At the PBEsol on r2SCAN geometries level, Mg on Ta's site in amorphous Ta2N (mean over sites) (remark: not checked against measurements; a learned potential made the glass) shows an energy of substitution with Mg and Ta chemical potentials taken from the bulk elements of 0.93 eV.
According to scalar-relativistic r2SCAN, the Cr–Kr pair (neutral atoms, isolated) (lowest electronic state found, spin-unrestricted) has a difference between the numbers of majority- and minority-spin electrons at 0.7 Å of 2, a difference between the numbers of majority- and minority-spin electrons at 0.8 Å of 0.00, a difference between the numbers of majority- and minority-spin electrons at 0.9 Å of 2, a difference between the numbers of majority- and minority-spin electrons at 1 Å of 2, a difference between the numbers of majority- and minority-spin electrons at 1.1 Å of 4 and a difference between the numbers of majority- and minority-spin electrons at 1.2 Å of 4.
At the r2SCAN+rVV10 level, Hf0.5Zr0.5O2:Al (Pca2₁, 6.25% cation-site substitution, 1.56% of O sites vacant for charge balance) ((001) film at -3% biaxial strain, one quasi-random Hf15Zr15Al2O63 cell, uniform polarization reversal with oxygen crossing the cation planes, through Pbcm) (remark: this method missed its lab check; real films switch at far lower fields) shows an intrinsic coercive field from the maximum slope of the switching path, forward of 15.6 MV/cm and an Ec (intrinsic, max. path slope, backward) of 11.2 MV/cm.
At the r2SCAN meta-GGA level, H_N in AlN (neutral, H relaxed off the site, like an interstitial beside a vacancy) shows a d(H–Al) for the 2 closest Al neighboring H or its starting site of 1.63 Å, a H–Al stretching force constant for the 2 nearest Al atoms among the neighbors of H and of its initial site of 6.8 eV/Å², a 3rd shortest H–Al distance, counting neighbors of H and of its unrelaxed position of 2.11 Å, a H–Al stretching force constant for the 3rd nearest Al among the neighbors of H and of its initial site of -1.3 eV/Å², a d(H–N) for the 2 closest N neighboring H or its starting site of 2.29 Å and a H–N stretching force constant for the 2 nearest N atoms among the neighbors of H and of its initial site of 3.4 eV/Å².
According to binary-encounter-Bethe (BEB) theory on Hartree-Fock orbitals with an ωB97M-V threshold, gaseous Y(MeCp)3 (name: tris(methylcyclopentadienyl)yttrium) (remark: not checked against measurements; Hartree-Fock's electronic state may differ from DFT's) has an electron collisional ionisation rate coefficient in a Maxwellian plasma with kT_e = 2 eV of 2.5e-15 m³/s, an electron collisional ionisation rate coefficient in a Maxwellian plasma with kT_e = 3 eV of 1.4e-14 m³/s, an electron collisional ionisation rate coefficient in a Maxwellian plasma with kT_e = 5 eV of 7.2e-14 m³/s and an electron collisional ionisation rate coefficient in a Maxwellian plasma with kT_e = 10 eV of 3.3e-13 m³/s.
At the spin-polarized r2SCAN+rVV10 on geometries relaxed without spin level, a wurtzite Al0.67Sc0.33N(0001) thin-film capacitor with its top and bottom Pt(111) electrodes shorted together (8 cation planes thick, ordered alloy with zigzag chains of the rarer cation, fcc Pt strained to fit the film, abrupt single-domain model, with 1/3 N removed and 1/3 O added for each outermost cation at its top interface, polarized toward the top interface) (remark: the same calculation in HSE06 missed its lab check) shows an electron Schottky barrier height with polarization pointing away from the interface of 1.80 eV, an electron barrier height for polarization directed toward the interface of 1.46 eV, a Schottky barrier for holes ΦBp (P away from the contact) of 1.42 eV and a p-type Schottky barrier with polarisation pointing towards the interface of 1.76 eV.
According to DFT (PBEsol), a single Cu adatom on a monolayer of Cu adopting the in-plane lattice of Ta(110) (remark: the same calculation in r2SCAN+rVV10 missed its lab check on metal adatoms; the adatom is metastable, as it's lower once it enters or rearranges the surface; the adatom is partly embedded, or the surface buckles under it; the added element's arrangement is assumed) has an adsorption energy referenced to the isolated gas-phase atom (negative if bound) of -4.007 eV.
At the r2SCAN+rVV10 level, the reaction O-InMe2* + H2O + H2O → O-InMe(OH)* + CH4 + H2O (co-reactant's ligand exchange; following O-H* + InMe3 → O-InMe2* + CH4; the grafted In is bonded to one O and one OH of the surface) on α-cristobalite SiO2(101) with 4.9 Q3 silanols (single Si-OH) per nm² (1.63 nm² cell) shows a R(H-O) in the transition-state geometry, new bond of 1.01 Å, a R(H-C) in the transition-state geometry, new bond of 1.44 Å, a R(In-O) in the transition-state geometry, new bond of 2.10 Å, a TS bond length of the shorter of the two O–H bonds that are cleaved of 1.23 Å, a R(O-H) in the transition-state geometry, longer of the two bonds broken of 1.58 Å and a TS bond length of the In–C bond that is cleaved of 2.32 Å.
At the r2SCAN+rVV10 level, MoCl5 adsorbed on hydroxylated α-Al2O3(0001), with 15.3 bridging OH per nm² (coverage 0.73 per nm², reacted: MoOHCl5 (with OH from the surface, unbound)) (remark: not checked against measurements; other products may be lower) shows a reactive adsorption energy from the gas (negative if exothermic) of -1.28 eV.
According to DFT (PBEsol), monoclinic (P21/c) ZrO2 with Y on 6.25% of the cation sites and Ta on 6.25% of the cation sites (clamped to the polar phase's (001) plane at 0% biaxial strain, in its own lowest orientation, one quasi-random Zr28Y2Ta2O64 cell) (remark: not checked against measurements) has a mean static k value at fixed strain of 21.0, an ε⊥ at constant strain (long axis ∥ film normal, twofold axis in the film plane) of 17.2, a one third of the trace of the optical dielectric tensor of 5.32, a lowest principal low-frequency permittivity at constant strain, electronic plus ionic of 16.9, a middle eigenvalue of the static dielectric tensor at fixed strain of 22.6 and a maximum principal value of the clamped static dielectric tensor (constant strain) of 23.5.
According to transition-state theory on rev-vdW-DF2//r2SCAN+rVV10 (no better than guessing on published processes), the initial uptake of AlCl3 after the inhibitor (dimethylamino)trimethylsilane (100 Pa; a full layer wherever it stays) on clean Cu(111) surface versus an a-SiO2 surface with 4.1 OH groups per nm² (precursor at 10 Pa) (remark: this method missed its lab check on sticking probabilities; first steps on ideal surfaces, not a film's selectivity; one patch of a glass that a learned potential made; the limits are for a further step that takes 1 s or no time; the reference surface relaxed to a lower form; the slab has a lower form; this approach missed its lab check on selectivity; uptake on Cu(111) may be too high; uptake on SiO2 may be too high) has a lower limit of log10 of the uptake-rate ratio Cu(111)/SiO2 at 150 °C of 7.4, a lower limit of log10 of the uptake-rate ratio Cu(111)/SiO2 at 250 °C of 3.9, an upper bound on log10 of the uptake-rate ratio, Cu(111) to SiO2, at 150 °C of 11.1 and an upper bound on log10 of the uptake-rate ratio, Cu(111) to SiO2, at 250 °C of 9.9.
At the rev-vdW-DF2//r2SCAN+rVV10 level, the reaction O-H* + Ru(tmm)(CO)3 → O-Ru(CO)3(tmm·H)* (Ru(tmm)(CO)3 = tricarbonyl(trimethylenemethane)ruthenium) at a full inhibitor layer of bis(dimethylamino)dimethylsilane (bound by SiMe2(NMe2)2 + H* → SiC4H12N* + C2H7N; 2.0 per nm²) on amorphous TiO2 surface with an OH density of 4.1 nm⁻² (1.46 nm² cell) (remark: not checked against measurements; one patch of a glass that a learned potential made) shows an energy of the adsorbed products relative to the separated reactants of -0.03 eV.